Calculated properties

Crystal; System; Functional; Remark; Result
elementary step Al(CH3)2Cl* → Al(CH3)2* + Cl* on the Cl-precovered (5.6 per nm²) Al-terminated RuAl(100) surface; periodic surface cell of 1.07 square nanometres; harmonic transition-state theory on optB88-vdW//rev-vdW-DF2; "the same calculation in rev-vdW-DF2 missed its lab check on clean surfaces' barriers; the search may have missed a lower arrangement of the layer; only an estimate, as no saddle converged; may be too fast, as any rise to the separated fragments isn't counted"; "log10 of the forward rate constant in s⁻¹ at 200 °C 1.9; log10 of the forward rate constant in s⁻¹ at 300 °C 3.9; log10 of the forward rate constant in s⁻¹ at 400 °C 5.2"
the reaction CH4* → CH3* + H* on Rh(211) precovered with 7.5 CH3 per nm²; 1.07 nm² cell; harmonic transition-state theory on optB88-vdW//rev-vdW-DF2; the same calculation in rev-vdW-DF2 missed its lab check on clean surfaces' barriers; "log10 of the forward rate constant in s⁻¹ at 200 °C -4.1; log10 of the forward rate constant in s⁻¹ at 300 °C -1.8; log10 of the forward rate constant in s⁻¹ at 400 °C -0.1; lg(k_rev/s⁻¹) at 300 °C, site-normalised, unit coverages 10.3; log10 of the unblocked reaction probability per gas-surface encounter at 300 °C (no blocking by the layer) -12.9"
loss of one H from adsorbed AlH3(N(CH3)3) to adsorbed AlH2(N(CH3)3) plus adsorbed H on the Mo(110) surface precovered with 10.7 F per nm²; periodic surface cell of 1.12 square nanometres; harmonic transition-state theory on rev-vdW-DF2; "this method missed its lab check on clean surfaces' barriers; the layer rearranges into a higher form than its reference, and a lower one may exist; an adsorbed state may be short-lived; it may split as it lands; the layer has a lower arrangement that the search missed; may be too fast, as any rise to the separated fragments isn't counted"; "log10 of the forward rate constant in s⁻¹ at 200 °C 12.4; log10 of the forward rate constant in s⁻¹ at 300 °C 12.5; log10 of the forward rate constant in s⁻¹ at 400 °C 12.6"
reaction Ir(acac)3* + H* → Ir(acac)2* + Hacac* on Ir(211) precovered with 5.5 H per nm²; 1.82 nm² cell, Hacac: acetylacetone (enol), acac: acetylacetonate; harmonic transition-state theory on rev-vdW-DF2; "this method missed its lab check on clean surfaces' barriers; the barrier may be too high, as the path starts above the reactants' lowest state; the path may rise further; only an estimate, as no saddle converged; may be too fast, as any rise to the separated fragments isn't counted"; "log10 of the forward rate constant in s⁻¹ at 200 °C, per site at unit coverages -12.1; log10 of the forward rate constant in s⁻¹ at 300 °C, per site at unit coverages -8.0; log10 of the forward rate constant in s⁻¹ at 400 °C, per site at unit coverages -5.1"
reaction RuCp(CO)2* → Ru(CO)2* + (Cp)* on Ru(10-15); -; harmonic transition-state theory on rev-vdW-DF2; "this method missed its lab check on barriers; an adsorbate's ring lies on the surface, and has nearly left its metal"; "log10 of the forward rate constant in s⁻¹ at 200 °C 8.5; log10 of the forward rate constant in s⁻¹ at 300 °C 9.2; log10 of the forward rate constant in s⁻¹ at 400 °C 9.7"
the reaction SiHCH3* → CH3* + SiH* on Ni/Si-terminated NiSi(010) (axes b < a < c); -; harmonic transition-state theory on rev-vdW-DF2; this method missed its lab check on barriers; "log10 of the forward rate constant in s⁻¹ at 200 °C 3.6; log10 of the forward rate constant in s⁻¹ at 300 °C 5.1; log10 of the forward rate constant in s⁻¹ at 400 °C 6.2; lg(k_rev/s⁻¹) at 300 °C, site-normalised, unit coverages 4.6"
reaction Cu(P(CH3)3)(Cp)* → Cu(Cp)* + P(CH3)3* on Al-terminated θ-CuAl2(001) precovered with 16.4 H per nm²; periodic surface cell of 1.83 square nanometres; harmonic transition-state theory on r²SCAN+rVV10//rev-vdW-DF2; "the same calculation in rev-vdW-DF2 missed its lab check on clean surfaces' barriers; the surface itself rearranges; the layer rearranges into a higher form than its reference, and a lower one may exist; may include a further rebuilding of the surface; may be too fast, as any rise to the separated fragments isn't counted"; "log10 of the forward rate constant in s⁻¹ at 200 °C 7.4; log10 of the forward rate constant in s⁻¹ at 300 °C 8.3; log10 of the forward rate constant in s⁻¹ at 400 °C 9.0; log10 of the unblocked reaction probability per gas-surface encounter at 300 °C (no blocking by the layer) -1.7"
Al(CH2CHCH2)(CH3)(a) → Al(CH2CHCH2)(a) + CH3(a) at the Al-terminated NiAl(100) surface; -; harmonic transition-state theory on r²SCAN+rVV10//rev-vdW-DF2; the same calculation in rev-vdW-DF2 missed its lab check on barriers; "log10 of the forward rate constant in s⁻¹ at 200 °C 9.8; log10 of the forward rate constant in s⁻¹ at 300 °C 10.2; log10 of the forward rate constant in s⁻¹ at 400 °C 10.5; lg(k_rev/s⁻¹) at 300 °C, site-normalised, unit coverages 5.0"
Si2H6* → SiH3SiH2* + H* step on Si-terminated t-MoSi2(112) at a PF3 precoverage of 4.0 nm⁻²; periodic surface cell of 1.24 square nanometres; harmonic transition-state theory on RPBE//rev-vdW-DF2; "the surface itself rearranges; the layer rearranges into a lower form than its reference; an adsorbed state may be short-lived; the layer has a lower arrangement that the search missed; counts from the reactant's rearranged layer; the top may be too high, as its layer is in a higher form than the reactant's; the search may have missed a lower arrangement of the layer; the reactant is unbound in this method, so this means little"; "log10 of the forward rate constant in s⁻¹ at 200 °C 5.2; log10 of the forward rate constant in s⁻¹ at 300 °C 6.3; log10 of the forward rate constant in s⁻¹ at 400 °C 7.1"